Computed values

HSE06+D3 gives Mo1 S1 Se1 in P6₃mc, no. 186 a cell volume per atom of 17.7 Å3/atom.
r2SCAN+rVV10 predicts that Ba1 O3 W1 in Pm-3m, no. 221 has a cell volume per atom of 13.2 Å3/atom.
r2SCAN+U predicts that Ni3 O7 Zn1 in R-3, no. 148 has a cell volume per atom of 10.0 Å3/atom.
r²SCAN predicts that Be2 Se4 Si1 in I-42m, no. 121 has a cell volume per atom of 20.3 Å3/atom.